Computed values

AlTaTi(10-10) (P6₃/mmc), 15.8 Å slab by SCAN+rVV10 → E_vac − EF 4.01 eV